DFT results

Formula; Symmetry; Case; Theory; Result
C5MoSi4; No. 160; -1% biaxial strain in the (0001) plane; MACE-MPA-0 (machine-learned potential); cell volume per atom 10.8 Å^3/atom
NbRu4Al3; I4/mmm; -; r2SCAN-L; N(E) within ~0.4 eV of E_F 0.529 states/eV per atom